Calculations on spinel Y$_{2}$CdSe$_{4}$ with r²SCAN+rVV10 yield a ρ of 5.05 g/cm^3, an E$_{hull}$ (compound itself excluded from the hull) of 3 meV per atom and an atomisation energy per atom of 4.74 eV atom⁻¹.

Calculations on tetragonal KInTe$_{2}$ in I4/mcm with r²SCAN+rVV10 yield a ρ of 5.01 g/cm^3, an E$_{hull}$ (compound itself excluded from the hull) of -93 meV per atom and an atomisation energy per atom of 3.03 eV atom⁻¹.

Calculations on monoclinic BiSb$_{3}$Te$_{6}$ in Pm with r²SCAN+rVV10 yield a ρ of 6.65 g/cm^3, an E$_{hull}$ (compound itself excluded from the hull) of -4 meV per atom and an atomisation energy per atom of 2.76 eV atom⁻¹.

With r²SCAN+rVV10, we obtain for Li2SnSe3 in Cmc21 a ρ of 4.06 g/cm^3, an E$_{hull}$ (compound itself excluded from the hull) of 15 meV per atom and an atomisation energy per atom of 3.40 eV atom⁻¹. In the lab, Li2SnSe3 (monoclinic) shows a density of 4.078 g/cm³ (single crystal, calculated from X-ray cell).

With r²SCAN, we obtain for Ba2CdGe3 in C2/m a ρ of 5.74 g/cm^3, an E$_{hull}$ (compound itself excluded from the hull) of 25 meV per atom, an atomisation energy per atom of 3.38 eV atom⁻¹ and a DOS at the Fermi level of 0.34 per eV per atom.

Calculations on wolframite-type ScTaO$_{4}$ with r²SCAN yield a ρ of 6.89 g/cm^3, an E$_{hull}$ (compound itself excluded from the hull) of -71 meV per atom and an atomisation energy per atom of 7.37 eV atom⁻¹.

With r²SCAN, we obtain for cubic Zr$_{3}$Ag in Pm$\bar{3}$m a ρ of 7.45 g/cm^3, an atomisation energy per atom of 4.92 eV atom⁻¹ and a DOS at the Fermi level of 1.555 per eV per atom.

With r²SCAN, we obtain for orthorhombic Sr$_{2}$ZnSi$_{3}$ in Imm2 a ρ of 3.92 g/cm^3, an E$_{hull}$ (compound itself excluded from the hull) of 71 meV per atom, an atomisation energy per atom of 3.61 eV atom⁻¹ and a DOS at the Fermi level of 0.41 per eV per atom.

With r²SCAN, we obtain for hexagonal Ti$_{2}$Pd$_{3}$Pt$_{3}$ in P6$_{3}$/mmc a ρ of 13.94 g/cm^3, an E$_{hull}$ (compound itself excluded from the hull) of -9 meV per atom, an atomisation energy per atom of 5.66 eV atom⁻¹ and a DOS at the Fermi level of 0.23 per eV per atom.

With r²SCAN, we obtain for hexagonal Sr$_{4}$Pd$_{5}$As$_{3}$ in P$\bar{6}$m2 a ρ of 6.46 g/cm^3, an E$_{hull}$ (compound itself excluded from the hull) of 46 meV per atom, an atomisation energy per atom of 3.96 eV atom⁻¹ and a DOS at the Fermi level of 0.48 per eV per atom.

With r²SCAN+rVV10, we obtain for tetragonal CuHg$_{2}$BS$_{4}$ in I$\bar{4}$ a ρ of 6.61 g/cm^3, an E$_{hull}$ (compound itself excluded from the hull) of 33 meV per atom and an atomisation energy per atom of 3.35 eV atom⁻¹.

With r²SCAN+rVV10, we obtain for trigonal Ca$_{3}$N in P$\bar{3}$m1 a ρ of 2.02 g/cm^3, an E$_{hull}$ (compound itself excluded from the hull) of 35 meV per atom, an atomisation energy per atom of 3.52 eV atom⁻¹ and a DOS at the Fermi level of 0.41 per eV per atom.

With r²SCAN+rVV10, we obtain for tetragonal Li$_{2}$SrSiS$_{4}$ in I$\bar{4}$2m a ρ of 2.65 g/cm^3 and an atomisation energy per atom of 4.38 eV atom⁻¹. Experiment gives Li2SrSiS4 (I-42m) a density of 2.661 g/cm³ (tetragonal, X-ray density).

Calculations on β-HgCrO$_{4}$ with r²SCAN+rVV10 yield a ρ of 6.00 g/cm^3, an E$_{hull}$ (compound itself excluded from the hull) of 11 meV per atom and an atomisation energy per atom of 3.97 eV atom⁻¹. As measured, HgCrO4 (P21/c) has a density of 6.14 g/cm³.

With r²SCAN, we obtain for tetragonal Ga$_{11}$Se$_{16}$ in P$\bar{4}$m2 a ρ of 5.50 g/cm^3, an E$_{hull}$ (compound itself excluded from the hull) of 155 meV per atom, an atomisation energy per atom of 3.20 eV atom⁻¹ and a DOS at the Fermi level of 0.12 per eV per atom.

With r²SCAN+U, we obtain for orthorhombic Ni$_{2}$Mn$_{3}$O$_{8}$ in Pmn2$_{1}$ a ρ of 5.25 g/cm^3 and an E$_{hull}$ (compound itself excluded from the hull) of 35 meV per atom.

With r²SCAN, we obtain for orthorhombic Y$_{3}$Ru$_{2}$Ga$_{9}$ in Immm a ρ of 7.39 g/cm^3, an E$_{hull}$ (compound itself excluded from the hull) of 13 meV per atom, an atomisation energy per atom of 4.25 eV atom⁻¹ and a DOS at the Fermi level of 0.31 per eV per atom.

With r²SCAN+U, we obtain for CaV4O10 in Pmm2 a ρ of 3.45 g/cm^3 and an E$_{hull}$ (compound itself excluded from the hull) of 39 meV per atom.

Calculations on orthorhombic ZnIn in Cmcm with r²SCAN yield a ρ of 7.20 g/cm^3, an E$_{hull}$ (compound itself excluded from the hull) of 49 meV per atom, an atomisation energy per atom of 1.90 eV atom⁻¹ and a DOS at the Fermi level of 0.31 per eV per atom.

With r²SCAN+rVV10, we obtain for tetragonal ZnInAlS$_{4}$ in I$\bar{4}$ a ρ of 3.57 g/cm^3, an E$_{hull}$ (compound itself excluded from the hull) of 22 meV per atom and an atomisation energy per atom of 3.92 eV atom⁻¹.

Calculations on InCr3Re2Se8 in R-3m with r²SCAN yield a ρ of 6.90 g/cm^3, an E$_{hull}$ (compound itself excluded from the hull) of 396 meV per atom and an atomisation energy per atom of 3.71 eV atom⁻¹.

With r²SCAN, we obtain for NaCa2N in R3m a ρ of 1.81 g/cm^3, an E$_{hull}$ (compound itself excluded from the hull) of 12 meV per atom, an atomisation energy per atom of 3.17 eV atom⁻¹ and a DOS at the Fermi level of 0.31 per eV per atom.

With r²SCAN, we obtain for tetragonal Ni$_{5}$Pt$_{3}$ in P4/mmm a ρ of 14.60 g/cm^3, an E$_{hull}$ (compound itself excluded from the hull) of 37 meV per atom, an atomisation energy per atom of 5.09 eV atom⁻¹ and a DOS at the Fermi level of 1.09 per eV per atom.

Calculations on Mg2NiWO6 in R3 with r²SCAN+U+rVV10 yield a ρ of 6.22 g/cm^3 and an E$_{hull}$ (compound itself excluded from the hull) of 54 meV per atom.